First-principles data

S2 Sn1 Sr1 (Cm) by TASK -> mean electron effective mass 0.23 electron masses
Cs1 H5 K3 Na1 (Cm) by LDA -> mean electron effective mass 0.57 electron masses
Hg3 Se3 Te1 Zn1 (R3m) by HSE06 -> mean electron effective mass 0.03 electron masses
Al2CO (I-42d) by vdW-DF3-opt1 -> mean electron effective mass 0.37 electron masses
Al1 Ga2 In2 Sb5 (Imm2) by HSE06 -> mean electron effective mass 0.04 electron masses
trirutile zinc tantalate by PBEsol -> mean electron effective mass 0.91 electron masses
Cu3 Li1 Se4 Ti1 (P-43m) by r2SCAN -> mean electron effective mass 1.46 electron masses
Cd1 S3 Zn2 (I-4m2), +0.75% (001) biaxial strain by PBEsol -> mean electron effective mass 0.15 electron masses